Computed values

Within transition-state theory on rev-vdW-DF2//r²SCAN+rVV10, the reaction InMe3 → InMe2* + Me* (InMe3 = trimethylindium) at a full inhibitor layer of (dimethylamino)trimethylsilane (bound by SiMe3(NMe2) → SiC5H14N* + ½ H2; 2.0 per nm²), less one molecule per cell, on clean Mo(110) (cell footprint 1.54 nm², gas pressure set to 10 Pa) (remark: not checked against measurements; an upper limit; with estimated vibrations) is found to have a log10 of the probability of reaction per gas-surface collision at 250 °C of 0.0. Within transition-state theory on r²SCAN+rVV10, the reaction Si-O + H2 → Si-H + H-O of one molecule with one Si-O bond in amorphous SiO2 (at one 1.64 Å bond picked for a low product, with the attacked Si bonded to 4 O, and the leaving O to 2 Si at an angle of 157° to the bond) (remark: not checked against measurements; a learned potential made the glass; no tunnelling or back reaction) is found to have a pre-exponential factor including the ZPE term at 900 °C (log10 of the value in s⁻¹) of 11.7. Within RPBE//rev-vdW-DF2, orthorhombic AlPd2 (Pnma) (remark: not checked against measurements; counts from a falsely ferromagnetic state of an element) is found to have a harmonic ΔG of formation at 200 °C of -0.802 eV/atom, a harmonic ΔG of formation at 300 °C of -0.802 eV/atom and a harmonic ΔG of formation at 400 °C of -0.801 eV/atom. Within PBEsol on HSE06 geometries, vanadium (V, which isn't a vacancy) on Si's site in diamond cubic Si (Fd-3m) (charge 0, spin 1/2, about D2d symmetry, nucleus: Si with 4 Si at 2.35 to 2.36 Å, 5.98 Å from the atom with the most spin, mean of 8 alike) (remark: the ground state is unsure; not a gapped ground state in this method; sensitive to the k-mesh) is found to have a local spin population from Voronoi analysis of -0.003 electrons.